hydroxylated α-cristobalite SiO2(101) (4.9 OH/nm², single silanols), etch step (*O)3Si(OH) + HCOOH(g) → (*O)2Si(OCHO)(OH) + *OH (HCOOH breaking the Si-O back bond), cell area 1.63 nm²
functional: r²SCAN+rVV10
remark: charges from the smooth valence density
sum of the Bader charges of the atoms from the gas phase at the TS: -0.09 e
net Bader charge on the atoms originating from the gas, with the products adsorbed: -0.14 e